First-principles data

When the Σ3 (111)[1-10] symmetric tilt CSL boundary in CsCl-type RhAl with Rh substituted by Al (most stable site, one antisite atom per 0.61 nm²) is calculated with r2SCAN, the distance from the Al antisite atom to the nearest Rh atom is 2.44 angstrom, the nearest-neighbour Al-Al distance of the antisite atom is 2.67 angstrom and the volume of the Voronoi polyhedron around the Al antisite atom is 14.7 Å^3.